First-principles data

Formula & Space group & Case & Method & Result & measured \\
\hline
barium diiodide & Fd-3m & - & r²SCAN & ρ$_{calc}$ 3.48 g/cm3; cohesive energy of the solid 3.53 eV per atom & BaI2 (Pnma): cohesive energy = 237 kcal/mol, or 3.426 eV per atom; BaI2 (orthorhombic, Pnma): density = 5.15 g/cm³ (298 K) \\
TiWB$_2$ & Amm2 & - & r²SCAN & enthalpy of formation -0.8 eV per atom & - \\
LiUO3 & Cmcm & - & r²SCAN & ρ$_{calc}$ 8.24 g/cm3; energy above the convex hull of competing phases 108 meV per atom; cohesive energy of the solid 6.19 eV per atom & - \\
caesium tetrachloroaluminate & I-4 & - & r²SCAN+rVV10 & magnetization M 0.0 μB/atom & - \\
Rb$_2$Au$_2$Zn & Cmcm & - & r²SCAN & average volume per atom 33 Å3/atom & - \\
Ti$_3$NiAl$_5$ & Imma & - & r²SCAN & G-modulus 96 GPa; Young's modulus (Y) 230 GPa & - \\
Lu$_2$Cd & P6$_3$/mmc & - & r²SCAN & average volume per atom 26 Å3/atom & - \\
vanadium(IV) fluoride & Cmce & - & r²SCAN+U+rVV10 fit to orders & magnon bandwidth from energy mapping 24 meV; paramagnetic Curie temperature θ$_p$ by total-energy mapping of magnetic orders -46 K; spin-wave velocity (total-energy mapping) 9.8 km s⁻¹ & - \\
SrGeO$_2$(OH)$_2$ & Fdd2 & - & r²SCAN+rVV10 & average volume per atom 11 Å3/atom & - \\
NiIr$_5$Si$_2$ & I422 & - & r²SCAN & ρ$_{calc}$ 16.69 g/cm3; energy above the convex hull of competing phases 9 meV per atom; cohesive energy of the solid 6.62 eV per atom; DOS(E$_F$) 0.39 per eV per atom & - \\
Na$_2$Pd$_2$In & C2/c & nonmagnetic calculation & r²SCAN & average volume per atom 22 Å3/atom & - \\
Ruddlesden–Popper Rb$_2$La$_2$Ti$_3$O$_{10}$ & - & - & r²SCAN+rVV10 & G-modulus 55 GPa; Young's modulus (Y) 142 GPa & - \\
ZnBe$_2$MoN$_4$ & I-4 & - & r²SCANh & average volume per atom 10 Å3/atom & - \\
elemental tin & P4$_3$2$_1$2 & - & r²SCAN & magnetization M 0.0 μB/atom & - \\
epsilon-silver vanadium oxide & - & - & r²SCAN & interstitial lithium storage capacity 88 mAh/g; mean potential for lithium intercalation 2.52 V & - \\
Na$_2$NiTiO$_4$ & Pmma & - & r²SCAN & magnetization M 0.0 μB/atom & - \\
HgPtF6 & R-3 & - & r²SCAN with spin-orbit coupling & spin splitting at the top of the valence band with the r2SCAN meta-GGA 0.000 meV; r2SCAN Rashba coefficient α$_R$ at the valence band maximum 0.00 eV Å; CB-edge spin splitting Δ$_c$ from r2SCAN 0.000 meV; CBM Rashba splitting parameter calculated with r²SCAN 0.00 eV Å; valley splitting at the valence band maximum (r2SCAN) 0.000 meV & - \\
Cs$_2$SiBr$_6$ & Fm-3m & - & r²SCAN+rVV10 & enthalpy of formation -1.4 eV per atom & - \\
Hf2O(PO4)2 & I4/m & - & r²SCAN & enthalpy of formation -3.0 eV per atom & - \\
RbAlTiO$_4$ & P6$_3$ & - & r²SCAN & enthalpy of formation -3.1 eV per atom & - \\
MnGaRuO$_6$ & P4$_2$nm & - & r²SCAN & magnetization M 0.0 μB/atom & - \\
CaBiO$_2$I & I4mm & - & r²SCAN+rVV10 & magnetization M 0.0 μB/atom & - \\
Ra4SrO5 & R-3m & - & HSE06 & average volume per atom 22 Å3/atom & - \\
CuMnInTe$_3$ & Cc & - & r²SCAN & magnetization M 0.0 μB/atom & - \\
Li$_2$SrSi$_2$ & I4/mmm & - & r²SCAN & enthalpy of formation -0.4 eV per atom & - \\
Sr$_3$Mn$_2$O$_7$ & I4/mmm & nonmagnetic calculation & PBE & bulk elastic modulus 148 GPa & - \\
BaMnFe$_3$O$_7$ & P2$_1$ & - & r²SCAN+U & ρ$_{calc}$ 4.90 g/cm3; energy above the convex hull of competing phases 11 meV per atom & - \\
Tl$_2$HgBe$_2$F$_8$ & R-3m & - & HSE06 & calculated energy gap 3.9 eV & - \\
FePt$_5$P & P4/mmm & - & r²SCAN & largest local moment 3.69 μ_B; saturation magnetization 0.00 T; modulus of the electron spin polarization P(E$_F$) 0.0 %; FM stabilisation energy against the most favourable competing order -28 meV per magnetic atom & - \\
Cs3Co2O5 & C2/m & - & r²SCAN & ρ$_{calc}$ 4.90 g/cm3; energy above the convex hull of competing phases 22 meV per atom; cohesive energy of the solid 4.01 eV per atom & - \\
Al$_3$PSe$_3$ & Pm & - & r²SCAN & ρ$_{calc}$ 3.51 g/cm3; energy above the convex hull of competing phases 16 meV per atom; cohesive energy of the solid 4.02 eV per atom & - \\
YCuS$_2$ & P2$_1$2$_1$2$_1$ & - & HSE06 & calculated smallest valence-to-conduction band separation at the same k-point 2.10 eV & - \\